Calculated properties

Rb2V3O8 [P4bm, No. 100]; r²SCAN+U (remark: the magnetic order is undecided); net moment: 0.08 μB/atom
Pb18ZrTiO22 [I4, No. 79]; HSE06+D3; net moment: 0.00 μB/atom
NiPt8 [I4/mmm], (110) surface; DFT-r2SCAN; surface energy: 1.96 J/m2
AgCuCdSiSe4 [I-4, No. 82]; r²SCAN+rVV10; density: 5.53 g/cm³; energy above competing phases: 18 meV/atom; cohesive energy: 3.46 eV/atom
LuWO4 [Cmmm], ion: Cu, by: interstitial, directions: 1; a search for hops corrected in HSE06 (with a learned potential, which alone relaxed some or all structures); migration barrier for interstitial Cu along the easiest path, by HSE06: 0.324 eV
Ni3Si4 [R-3m], interstitial H; DFT-r2SCAN; binding energy of one added H atom: -0.66 eV; volume that one added H atom takes up: 2.2 Å³; change of the cell's net moment with one H atom added: 0.00 μB
Zr2RuAl3 [P6_3/mmc, No. 194]; DFT-r2SCAN; largest atomic moment: 0.17 μB; magnetisation: 0.06 T; size of the spin polarisation at Fermi level: 46 %; lead of parallel spins over the best other order: 7 meV per magnetic atom
body-centered cubic silver(I) phosphate, neutral Ag monovacancy (VAg); DFT-r2SCAN; change of the net moment by a vacancy: 0.00 μB
SrZr27Ti26C54 [P-1, No. 2]; DFT-r2SCAN; energy of formation: -0.86 eV/atom
SrSiN2 (100) [P2_1/c, No. 14]; DFT-r2SCAN; ionization energy: 2.34 eV
LiCe3Se4 [Pm-3m, No. 221]; r²SCAN+rVV10; theoretical band gap: 0.00 eV
Ca7InV8O16 [C2, No. 5]; DFT-HSE06; largest atomic moment: 2.22 μB; magnetisation: 0.00 T; lead of parallel spins over the best other order: -124 meV per magnetic atom
Y16W7ReO48 [P1, No. 1]; DFT-r2SCAN (remark: the magnetic order is undecided); net moment: 0.01 μB/atom
LiCuMnCl4 [Imma, No. 74]; r²SCAN+U+rVV10; elongation of the equilibrium shape: 1.1; flatness of the equilibrium shape: 1.26; share of the equilibrium shape on its main form of face: 41 %; mean surface energy of the equilibrium shape: 0.35 J/m²; formation energy of a 5 nm particle: -1.391 eV per atom; sphericity of the equilibrium shape: 0.91
RhCu47Sn16 [Cm, No. 8]; DFT-r2SCAN; volume: 14.1 Å³/atom
SiO2 (silicon dioxide) [I-42d, No. 122]; a fit to the RPA's screening (on r²SCAN's bands); inverse range of the screening: 1.34 Å⁻¹